DFT results

Formula & Symmetry & Case & Functional & Remark & Electron affinity [eV] \\
\hline
Ba$_{2}$AuSb & - & (110) slab, about 12 Å thick (on the ordered crystal's own axes), with Bi for the outermost Sb & r²SCAN & - & 2.48 \\
ordered InP$_{0.6}$As$_{0.4}$(11$\bar{2}$0) surface & R$\bar{3}$m, #166 & 3.9 Å film & HSE06 & doubtful & 4.45 \\
RbK2NbO4 & I-42m & (100) surface, 11.8 Å film & HISS & - & 1.43 \\
BeCd$_{2}$SeTe$_{2}$(010) surface & Imm2, #44 & 6.4 Å film & HSEsol & - & 3.80 \\
TaTe$_{4}$I & P$\bar{1}$, #2 & two-dimensional structure, 2 layers & HSE06+D3 & - & 4.56 \\
2H-MoSSe & - & two-dimensional structure, 3 layers & r²SCAN+D3(BJ) & doubtful & 5.80 \\
Rb$_{2}$PtH$_{6}$(110) surface & Fm$\bar{3}$m, #225 & 8.9 Å film & HSE06 & - & 1.25 \\
Rb$_{2}$In$_{2}$As$_{2}$O(010) surface & C2/m, #12 & 10.7 Å film & HSEsol & - & 3.03 \\
Cd$_{2}$Hg$_{2}$ZnTe$_{5}$(100) surface & I$\bar{4}$m2, #119 & 6.8 Å film & HSE06 & - & 3.75 \\
Sc3AsTe3 & P21/m & (010) surface, 9.9 Å film & r²SCAN & - & 4.97 \\
ordered WSe$_{1.5}$Te$_{0.5}$ & - & $\mathrm{S_{Se}}$ center (site 1 of 3) in a sheet, 8.33% S & HSE03 & doubtful & 5.17 \\
LiYS2 & I41/amd & (001) surface, 11.0 Å film & HSE06 & - & 2.73 \\